Simulation summary

Calculations on gaseous Co(Me-amd)Cl (Me-amd: N,N'-dimethylacetamidinate) with ωB97M-V//ωB97X-D3(BJ) yield a 2S+1 (ground state) of 4.